Computed values

FeMnSi (P$\bar{6}$2m), (10$\bar{1}$0) facet, 21.8-Å-thick slab
functional: HSEsol
calculated band-gap energy: 0.00 eV

Ag$_{8}$Sn (I4/mmm), (001) facet, 8.1-Å-thick slab
functional: DFT-PBEsol
surface energy σ: 1.02 J/m^2

La3Zn2Sn2 (Immm), (100) surface, 8.9 Å film
functional: r2SCAN+SOC
E$_{vac}$ − E$_{F}$: 3.26 eV

NbTiV$_{4}$ (F$\bar{4}$3m), W at the Nb position (W$_{Nb}$), 1-in-4 replacement
functional: DFT-r2SCAN
lattice parameter a: 7.071 Å
⟨d$_{NN}$⟩ (dopant site, 16-fold coordination): 2.931 Å
volume change per atom: -1.009 %

As$_{7}$Ca$_{4}$P (Cm)
functional: DFT-r2SCAN
formation enthalpy: -0.86 eV per atom

CdS$_{3}$SeZn$_{3}$ (P3m1), neutral vacant Zn site (Va$_{Zn}$) (site 5 of 6), cell size N$_{atoms}$ = 48
functional: DFT-r2SCAN
remark: doubtful: the moment doesn't fit the electron count, so bands are partly filled on this k-mesh
total spin moment m$_{s}$ of the cell: 0.998 μB
highest spin magnetic moment among all atomic sites: 0.296 μB

Rh$_{3}$SiZr$_{2}$ (R$\bar{3}$m), In at the Si position (In$_{Si}$), 1-in-4 replacement
functional: r2SCAN+SOC
N(E) within ~0.4 eV of E$_{F}$: 0.621 states/eV per atom

VP$_{4}$ (vanadium tetraphosphide) (C2/c), (001) facet, 8.1-Å-thick slab
functional: DFT (LDA)
remark: doubtful: it includes the strain energy of another functional's geometry
surface energy σ: 1.27 J/m^2

PoSn (F$\bar{4}$3m), (110) facet, 10.2-Å-thick slab
functional: mTASK
electron affinity: 3.63 eV

Ge$_{3}$Ta$_{3}$TiV$_{2}$ (Amm2)
functional: DFT-PBEsol
net spin moment: 0.25 Bohr magnetons per atom

GeLa$_{2}$Ru$_{2}$Si (P4mm), neutral vacant Ru site (Va$_{Ru}$), 24-atom supercell, referenced to the pure elements
functional: DFT-PBEsol
E$_{form}$: 1.90 eV

PtTa (Pmma), neutral vacant Ta site (Va$_{Ta}$) (site 2 of 2), Ta-rich limit, 24-atom supercell
functional: r2SCAN+SOC
remark: doubtful: it includes the strain energy of another functional's geometry
E$_{form}$: 2.39 eV

MgZrIrIn (F-43m)
functional: DFT-r2SCAN
lattice parameter a: 6.597 Å

HfNbZn2 (P4/mmm), Ta substituting for Hf, 1 in 8
functional: DFT-HSE06
N(E) within ~0.4 eV of E$_{F}$: 0.418 states/eV per atom

CuPSe (Pnma)
functional: PET-OMat-S (machine-learned potential)
formation enthalpy: -0.14 eV per atom

Sc3Au2CuZn3 (P31m), neutral Au vacancy, 27-atom cell
functional: DFT-r2SCAN
average outward movement of the atoms coordinating the defect site: -0.047 Å
maximum host-atom displacement: 0.111 Å

MoSiTi (Pnma), Pt at the Mo position (Pt$_{Mo}$), 1-in-8 replacement
functional: MACE-MPA-0 (machine-learned potential)
substitution energy E$_{sub}$: -0.38 eV

HfNiP (Pnma), (010) surface, 5.5 Å film
functional: DFT-HSE06
remark: doubtful: it includes the strain energy of another functional's geometry
surface energy σ: 2.22 J/m^2

Ru$_{4}$Ta$_{3}$Ti (Im$\bar{3}$m)
functional: DFT-r2SCAN
volume: 15.5 Å³ per atom

AuPdSb$_{2}$ (P$\bar{3}$m1)
functional: WC
N(E) within ~0.2 eV of E$_{F}$: 0.423 states/eV per atom
Fermi velocity averaged over the Fermi surface: 7.404 10⁵ m/s

Fe$_{2}$Ge (P$\bar{6}$2m), (10$\bar{1}$0) facet, 17.1-Å-thick slab
functional: DFT-r2SCAN
N(E) within ~0.2 eV of E$_{F}$: 0.513 states/eV per atom
spin polarisation near the Fermi level: -44.68 %
highest spin magnetic moment among all atomic sites: 2.909 μB

Nb$_{4}$Si$_{5}$Ta$_{2}$ (C2/c)
functional: optB88-vdW
N(E) within ~0.4 eV of E$_{F}$: 0.514 states/eV per atom

Li$_{9}$NS$_{3}$ (Pm$\bar{3}$m), Co at the Li position (Co$_{Li}$) (8-fold site), 1-in-36 replacement
functional: DFT-r2SCAN
calculated maximum bandgap in the neighbourhood of the Fermi energy: 1.475 eV
calculated highest occupied to lowest unoccupied eigenvalue gap: 1.475 eV

CrN (chromium nitride) (P6$_{3}$/mmc), (11$\bar{2}$0) facet, 6.6-Å-thick slab
functional: DFT-PBEsol
remark: doubtful
net spin moment: 0.21 Bohr magnetons per atom